DFT results

beta-KP2BiSe6, neutral selenium vacancy defect (v_{Se}) (site 6 of 6), relative to the pure elements, supercell of 40 atoms | r²SCAN | defect formation enthalpy ΔH_f: 1.11 eV
Sr3LaFe4O12 in Im-3m, No. 229, neutral strontium vacancy defect (v_{Sr}), relative to the pure elements, supercell of 40 atoms | PBEsol (remark: doubtful) | defect formation enthalpy ΔH_f: 7.37 eV